Computed values

Q: What does GGA-PBEsol give for CuScSrSSe2 (Cmcm)?
A: The aggregate shear-wave velocity VS is 2.760 km s⁻¹ and the elastic-constant Debye temperature TD is 331.4 K.

Task: estimate the MACE-MPA-0 (machine-learned potential) result for HfTi2Fe3IrRh2Ga3 (Cm).
Answer: aggregate shear-wave velocity VS 2.827 km s⁻¹ and elastic-constant Debye temperature TD 391.2 K

Task: estimate the r²SCAN result for PdRbCsH2 (Cmcm).
Answer: aggregate shear-wave velocity VS 1.226 km s⁻¹ and elastic-constant Debye temperature TD 138.9 K

Task: estimate the SevenNet-0 (machine-learned potential) result for Pd2LaSrAs2 (Imm2).
Answer: aggregate shear-wave velocity VS 1.841 km s⁻¹ and elastic-constant Debye temperature TD 215.8 K

Q: What does MACE-MPA-0 (machine-learned potential) give for Ru4TiSi2Ge (Pmmm)?
A: The aggregate shear-wave velocity VS is 3.681 km s⁻¹ and the elastic-constant Debye temperature TD is 517.5 K.

Q: What does MACE-MPA-0 (machine-learned potential) give for AuCuNiPt3Co2 (P-1)?
A: The aggregate shear-wave velocity VS is 2.116 km s⁻¹ and the elastic-constant Debye temperature TD is 294.0 K.

Task: estimate the PET-OMAD-S (machine-learned potential) result for La8As3PSe4 (C2).
Answer: aggregate shear-wave velocity VS 1.781 km s⁻¹ and elastic-constant Debye temperature TD 197.0 K

Q: What does GGA-PBEsol give for NiFe4 (R-3m) (remark: doubtful)?
A: The aggregate shear-wave velocity VS is 3.975 km s⁻¹ and the elastic-constant Debye temperature TD is 604.1 K.